Computed values

According to PBEsol on HSE06 geometries, Cl on C's site in 3C-SiC [F-43m] (3C polytype, charge +2, spin 1/2, about Td symmetry, nucleus: C with 4 Si at 1.82 to 1.92 Å, 1.82 Å from the atom with the most spin, mean of 12 alike) (remark: the cell is far too small for this state) has a carbon-13 contact hyperfine coupling of 3.65 MHz, an axial component b of the carbon-13 hyperfine tensor (A∥ = a + 2b) of -0.12 MHz and a Voronoi spin population of the atom of 0.004 electrons.
According to r2SCAN meta-GGA, Pca2₁ ZrO2 with 3.12% Mg on cation sites, compensated by vacancies on 1.56% of O sites ((001) film at -3% biaxial strain, one quasi-random Zr31MgO63 cell, single domain, axis 1 the long one and 3 along the polarization as counted from fluorite) (remark: not checked against measurements) has an elastic modulus C11 of 439 GPa, an elastic modulus C22 of 380 GPa, an elastic modulus C33 of 416 GPa, an elastic modulus C23 of 160 GPa, an elastic modulus C13 of 137 GPa and an elastic modulus C12 of 209 GPa.
According to HISS, a complex of a substitutional tin atom and the vacancy in Ge (net spin 1 μB at charge -1 and 0 μB at charge -2) (remark: it has rearranged away from the named sites; depends on the cell's size; such values missed their lab check) has a ΔE_rel at q = -1, initial geometry q = -2 of 0.03 eV, a Huang–Rhys factor on the q = -1 potential energy surface, starting from the q = -2 structure of 1.7, a ħΩ (charge -1, -1/-2 configuration coordinate) of 17 meV, a ΔE_rel at q = -2, initial geometry q = -1 of 0.03 eV, a Huang–Rhys factor on the q = -2 potential energy surface, starting from the q = -1 structure of 1.7 and a ħΩ (charge -2, -1/-2 configuration coordinate) of 18 meV.
According to r2SCAN-D4//ωB97X-D3(BJ), gaseous Co(SiCl3)(CO)3 (name: tricarbonyl(trichlorosilyl)cobalt) (remark: not checked against measurements; the double hybrid and the other functionals disagree) has a first vertical ionization energy of 8.58 eV, an AIE of 7.91 eV, an EA_ad of 3.03 eV and a vertical detachment energy of the anion of 3.63 eV.
According to r2SCAN+rVV10, the clean NiAl(110) surface after uptake of 8.7 H atoms/nm² (0.92 nm² cell) has a mean Bader charge before modification of surface Ni bonded to 2 H of the added atoms of -1.81 e, a mean QTAIM (Bader) atomic charge of surface Ni in the modified surface, 2 added H attached of -1.32 e, an avg. Ni-Al back bond length, surface before modification, intact bonds, surface Ni with 2 added H of 2.448 Å and a mean bond distance from surface Ni carrying 2 added H to its back-bonded Al neighbours, intact bonds, after modification of 2.479 Å.
At the r2SCAN+rVV10 level, the reaction Si-Si + HF → Si-F + H-Si of one molecule with one Si-Si bond in amorphous hydrogenated silicon carbide (a-SiC:H) containing 42 at.% hydrogen (Si40C44H60 model) (at one 2.49 Å bond picked for a low product, with the attacked Si bonded to 1 H, 2 C and 1 Si, and the leaving Si to 3 C and 1 Si at angles of 98°, 107° and 135° to the bond, at the transition state) (remark: the glass is a bond-switching model) shows an imag. freq. (rest of host fixed) of 270 cm^-1, an interatomic distance between the attacked and leaving silicon atoms of 3.14 Å, a Si–F_mol distance at the attacked Si of 2.37 Å, a distance between the attacking molecule's fluorine and the transferring hydrogen of 1.07 Å and a leaving Si–transferred H separation of 2.25 Å.
According to r2SCAN-D4/SMD//B3LYP-D4 with 12 explicit outer waters, the reduction half-reaction [Mn(OH)2(H2O)4]⁺ + e⁻ → [Mn(OH)2(H2O)4] in water (remark: the method's mean absolute error on like measurements is 0.30 V) has a standard electrode potential vs SHE of 0.03 V.
According to transition-state theory on HSE06-D3(BJ)//r2SCAN+rVV10 with a CCSD(T) cluster correction, the etch step (*O)2(*SiF)SiF + HF(g) → (*O)2SiF2 + *SiHF (HF breaking the Si-Si dimer bond; O inserted in two of its back bonds) on dimerized Si(100)-(2×1) with one terminal Si-F bond per dimer atom (1.18 nm² cell) (remark: r2SCAN+rVV10 missed its lab check on barriers) has a log₁₀ of the barrier-crossing rate (s⁻¹ per free site) from the gas phase at 25 °C and 1 Torr of -25.2, a log₁₀ of the barrier-crossing rate (s⁻¹ per free site) from the gas phase at 250 °C and 1 Torr of -13.1, a log₁₀ of the barrier-crossing rate (s⁻¹ per free site) from the gas phase at 600 °C and 1 Torr of -6.6, a log10 of the forward rate constant (s⁻¹) at 25 °C, starting from the adsorbed reactant of -18.7 and a log10 of the forward rate constant (s⁻¹) at 250 °C, starting from the adsorbed reactant of -5.4.
According to r2SCAN + SOC, hexagonal PbTaS2 [P63/mmc] (r2SCAN structure) has an areal ballistic conductance for transport normal to the (0001) plane of 0.140 ×10¹⁵ S/m², an areal ballistic conductance for transport normal to the (10-10) plane of 0.408 ×10¹⁵ S/m², an areal ballistic conductance for transport normal to the (11-20) plane of 0.390 ×10¹⁵ S/m² and an areal ballistic conductance for transport normal to the (10-11) plane of 0.411 ×10¹⁵ S/m².
According to RPBE//rev-vdW-DF2, the reaction cyclo[C(C(C)(CH2))CHCC(C)CHCH]* → CH2C(C)C(CHC)CHCHCC* on Ru(10-11) has an activation energy (Ea) relative to the adsorbed reactant state of 0.49 eV.
At the r2SCAN+rVV10//rev-vdW-DF2 level, Cl adatom on the Mo(110) surface with an initial N areal density of 8.0 nm⁻² (1.12 nm² cell) (remark: the same calculation in rev-vdW-DF2 missed its lab check on clean surfaces) shows an E_ads (negative if bound) of -3.53 eV and a ΔΔE_ads vs. clean surface (positive = weaker binding) of 1.04 eV.
According to DFT (PBEsol), perovskite CaTiO3 with 1 Al for Ti and 1 Nb for Ti in 8 formula units (lowest arrangement found, stress-free, space group P-1) (remark: not checked against measurements) has a lowest non-acoustic phonon frequency at the gamma point (40-atom cell, LO-TO splitting omitted) of 51 cm^-1 and a frequency of the hardest optical Γ mode in the 40-atom cell with no LO-TO correction of 822 cm^-1.